| Crystal | Symmetry | Case | Theory | Remark | Result |
|---|---|---|---|---|---|
| Cu | Fm-3m | free-standing 0.62 nm thick (111) film, 3 ML thick | r2SCAN | this method missed its lab check on elements' work functions | work function 4.78 eV |
| gaseous MoCpMe(CO)⁺ | - | doublet, cation of: carbonyl(cyclopentadienyl)(methyl)molybdenum | ωB97X-D3(BJ) | - | min. Mo-C distance (centre to ligand) 1.998 Å; maximum Mo–C distance (central atom to ligand) 2.320 Å; carbon–molybdenum–carbon angle 79 °; narrowest C-Mo-Cp angle 107 °; ∠(C–Mo–Cp)_max 175 ° |
| M-phase (P21/c) HfO2 (010) film with 6 layers of metal ions and vacuum on both sides | - | NH groups replacing surface oxygen one for one, 1 per 26 Å² on each face | HSE06 on r2SCAN+rVV10 geometries | not checked against measurements | surface formation energy (mean of both faces, relative to the crystal and free NH3 and H2O at 0 K) 2.06 J m⁻²; energy with respect to the bulk monoclinic (P21/c) phase and isolated NH3 and H2O molecules at 0 K 565.8 meV per cation; energy per O-to-NH exchange on the clean film by reaction with NH3 and loss of H2O (products minus reactants) 1.041 eV |
| an O vacancy in amorphous In-Zn oxide (In:Zn = 1:5) | - | 150-atom sample no. 3, Fermi level at the conduction band minimum, against ½O2 | HSE06 (relaxed in HSE06) | a learned potential made the glass; not checked against measurements; corrected for the glass's own relaxation; a lower path may be missing | formation plus migration energy for long-range diffusion, from the lowest-energy site, charge state +2 3.23 eV |
| N-doped stepped Ir(211) (one dopant atom on the Ir site 0.7 Å below the surface) | - | N shifts off the site during geometry optimization | BEEF-vdW on rescaled rev-vdW-DF2 geometries | the same calculation in rev-vdW-DF2 missed its lab check on pure metals; metastable, as the impurity lies over 1 eV lower away from the site | formation energy of substitutional N at the Ir site relative to NH3(g) − 3/2 H2(g) and Ir(s) 2.43 eV; segregation energy ΔE_seg referenced to a like site 4.6 Å beneath the surface (negative values favour this site) -2.11 eV |
| an O vacancy with added S near the interface of amorphous HfO2 on amorphous In3GaZn2O8 | - | 0.1 Å into the amorphous HfO2 from interface 1 | HISS | one site in one model; a metastable level in HSE06; includes a wider rearrangement of the stack; the same calculation in HSE06 missed its lab check | (+3/+2) charge transition level above the a-In3GaZn2O8 VBM 1.66 eV |
| gaseous GeF4(thf) | - | name: tetrafluoro(tetrahydrofuran)germanium | binary-encounter-Bethe (BEB) theory on Hartree-Fock orbitals with an ωB97M-V threshold | not checked against measurements | maximum of the total ionization cross section σ_ion(E) for electron collisions 16.0 Å²; peak position of the electron-impact ionization cross section 99 eV |
| B2 ZrRu | - | r2SCAN lattice parameters and atomic positions | LAK | - | ρ₀λ product (constant mean free path approximation) 17.9 ×10⁻¹⁶ Ω m² |
| gas-phase ligand exchange MoH2Cp2 + SiH2I2 → MoHCp2I + SiH3I | - | - | PW6B95-D3(BJ)//ωB97X-D3(BJ) | not checked against measurements | ΔHr(T = 298 K) -15.9 kJ mol⁻¹ |
| the aqueous cleavage of the Nb-O bond of NbO(OH)2-ONbO(OH)2 (a cluster model of Nb2O5) by HCl | - | 3 further explicit waters, etchant at 1 mol/L, its parts already together, a path on which the metal first binds the new group | LC-ωPBE-D3(BJ)/SMD//B3LYP-D4 | this method missed its lab check; includes the metal's uptake of water; the metal may hold too few waters; forms with a further bridge, which can be much lower, were left out | ΔG of the reactant complex vs. separated reactants (25 °C) -33.3 kJ mol⁻¹; ΔG‡(TS1) vs. separated reactants (Nb–Cl formation, 25 °C) -9.3 kJ mol⁻¹; free energy of intermediate 1 (bond not yet cleaved, new ligand other than water bound to the metal) at 25 °C with respect to the separated reactants -49.0 kJ mol⁻¹; ΔG‡ of TS2 (2 H transfers) measured from the separated reactants at 25 °C 0.4 kJ mol⁻¹; ΔG of the second intermediate vs. separated reactants (bond intact, new ligand other than H2O on the metal, 25 °C) -27.0 kJ mol⁻¹; Gibbs energy ΔG of the Nb–O bond-breaking transition state TS3 at 25 °C referenced to infinitely separated reactants 5.7 kJ mol⁻¹ |
| amorphous phase of In-Ga-Zn-O with 3:1:2 cation stoichiometry | - | O atom (bonded to 3 Ga; 3.70 Å from the defect) at interstitial H (charge +1; as a hydroxyl; nearest metals Zn at 2.4 Å, In at 2.5 Å, In at 2.7 Å, Ga at 3.0 Å and In at 3.0 Å) | r2SCAN | not checked against measurements; a learned potential made the glass; without the cell's charged background, about 0.2 eV higher per unit of positive charge; with the core hole its sign may differ | initial-state O 1s core-level binding energy shift relative to the O average in the defect-free film 0.81 eV; initial-state contribution to the O 1s binding energy shift, referenced to the same atom with no defect present 0.00 eV |
| diamond cubic Si | Fd-3m | Ge_Si–C_i pair, charge +1, spin 1/2, about Cs symmetry, nucleus: Ge with 4 Si at 2.41 to 2.50 Å, part of the defect, 3.81 Å from the atom with the most spin | HSE06 | sensitive to the k-mesh; the isotropic part lacks core polarization | germanium-73 hyperfine tensor eigenvalue closest to zero 0.89 MHz; intermediate-magnitude principal value of the ⁷³Ge hyperfine tensor 1.02 MHz; largest-magnitude principal value of the ⁷³Ge hyperfine tensor 1.04 MHz |